Calculated properties

## amorphous SiO₂ with 4.1 OH/nm², reaction O-[C3H9Si]* + WF6 → O-WF5* + [C3H9Si]F at a full inhibitor layer of (dimethylamino)trimethylsilane (bound by SiMe3(NMe2) + H* → SiC3H9* + C2H7N; 2.8 per nm²), less one molecule per cell,, 1.45 nm² cell, gas at 10 Pa
transition-state theory on ωB97M-V//r2SCAN+rVV10 results
remark: not checked against measurements; one patch of a glass that a learned potential made; the slab has a lower form; with estimated vibrations
log10(r_net / s⁻¹) per site at 250 °C, competing reactions neglected: -13.4
log10(r_net / s⁻¹) per site at 400 °C, competing reactions neglected: -10.5
log10(r_net / s⁻¹) per site at 550 °C, competing reactions neglected: -8.6